{"compound": "Ba₂SbI", "space_group": "No. 166", "method": "r²SCAN+rVV10", "rigidity modulus [GPa]": 13.6, "elastic modulus (E) [GPa]": 34}
{"compound": "BaCu₂Ge₂", "space_group": "No. 139", "method": "r²SCAN", "rigidity modulus [GPa]": 36, "elastic modulus (E) [GPa]": 91}
{"compound": "Ca₂BiCl", "space_group": "No. 166", "method": "r²SCAN+rVV10", "rigidity modulus [GPa]": 13, "elastic modulus (E) [GPa]": 33}